HISS run on MoBiN₃ (Cmcm) finished: lowest optical phonon frequency at Γ (imaginary shown as negative) = -56.31 cm⁻¹
DFT-PBEsol run on Sn₂AlCuO₆ (R3), at 4 GPa finished: lowest optical phonon frequency at Γ (imaginary shown as negative) = 91.79 cm⁻¹